Simulation summary

(0 0 1)-oriented Ba2 Ir1 O4 surface (space group I4/mmm), film 19.8 angstroms in thickness | r²SCAN+rVV10 | density of states within about 0.2 eV of the Fermi energy: 0.520 states/eV per atom
TaPd (space group P4/nmm), (100) surface, 8.2 Å film | DFT-PBEsol | density of states within about 0.2 eV of the Fermi energy: 1.061 states/eV per atom
(1 1 0)-oriented Al2 Cu1 Mg1 Pd2 Y3 surface (space group Amm2), film 5.7 angstroms in thickness | DFT-r2SCAN | density of states within about 0.2 eV of the Fermi energy: 0.633 states/eV per atom
(0 0 1)-oriented ordered InP0.2As0.8 surface (space group I4/mmm), film 14.0 angstroms in thickness | DFT-HSE06 | density of states within about 0.2 eV of the Fermi energy: 0.429 states/eV per atom